Simulation summary

| compound | space group | system | theory | remark | result |
|---|---|---|---|---|---|
| tetragonal (P42/nmc) Hf0.5Zr0.5O2 with Lu on 12.5% of the cation sites and Nb on 12.5% of the cation sites | - | stress-free, one quasi-random Hf12Zr12Lu4Nb4O64 cell | DFT-LDA | not checked against measurements | shortest axis of the pseudocubic unit cell 5.030 Å; bpc (apc ≤ bpc ≤ cpc) 5.047 Å; largest of the three pseudocubic cell lengths 5.102 Å |
| non-crystalline InGaZnO₄ | - | O atom (bonded to 2 Ga and 1 Zn at 1.83 to 1.94 Å), sample 5, generated by quenching, no defect introduced | LAK on r²SCAN geometries | such values missed their lab check; a learned potential made the glass | ¹⁷O quadrupolar coupling constant C_Q 4.77 MHz |
| F on O's site in amorphous In-Ga oxide (In:Ga = 3:1) | - | mean over sites | HSE | a learned potential made the glass; not checked against measurements; the sites that gave a value needn't be typical | energy of reaction of ½F₂ with the oxygen vacancy of charge 0 to give a filled site of charge +1 (Fermi level at the bottom of the conduction band, negative if energetically favourable) -4.61 eV |
| reactant complex of the gas-phase reaction HfCp2Cl2 + Si(O)(OSiH3)2 → Hf(OSi(OSiH3)2(cyclo[CHCHCHCHCH]))CpCl2 | - | singlet; second reactant: a molecular model of a silanone, which is an Si=O; surface modeled: silica | ωB97M-V//ωB97X-D3(BJ) | not checked against measurements | ΔH_298 with respect to the isolated reactants -81.0 kJ mol⁻¹ |
| wurtzite AlN | No. 186 | aluminum–nitrogen divacancy (Va_Al–Va_N), charge +1, spin 1/2, about C1 symmetry, nucleus: Al with 4 N at 1.87 to 1.89 Å, 1.88 Å from the atom with the most spin | r²SCAN on HSE06 geometries | - | aluminum-27 nuclear quadrupole coupling eQV_zz/h 3.23 MHz; Voronoi atomic spin population ρ 0.002 electrons |
| the reactant complex of the gas-phase reaction HfCp2Cl2 + Si(OH)(NH2)3 → Hf(OSi(NH2)3)Cp2Cl + HCl | - | singlet; second reactant: a molecular model of a silanol on nitride; surface modeled: silicon nitride | ωB97X-D3(BJ) | - | Hf-Cl internuclear distance for the bond broken in going from reactants to products 2.43 Å; Mayer bond order of the reaction's scissile Hf–Cl bond 0.93; H-O internuclear distance for the bond broken in going from reactants to products 0.97 Å; Mayer bond order of the reaction's scissile H–O bond 0.88; Hf–O separation for the bond created by the reaction 4.13 Å; hafnium-oxygen bond order from Mayer analysis for the bond that the reaction forms 0.03 |
| isolated Mo atom adsorbed on Ir(111) covered by two pseudomorphic Rh overlayers | - | - | GGA-PBEsol | the added element's arrangement is assumed | nearest-neighbor Rh distance at the saddle point of the minimum-barrier hop 2.22 Å; saddle-point height over the outermost atom of the clean surface, lowest-energy hopping path 1.59 Å; Bader charge in the transition state (TS) of the easiest hop 0.69 e; magnitude of the adatom's Hirshfeld magnetic moment (spin only) at the easiest hop's transition state 0.00 μB |
| gaseous CBr | - | name: bromomethylidyne radical | CCSD(T)//ωB97X-D3(BJ) | - | adiabatic IP 8.63 eV |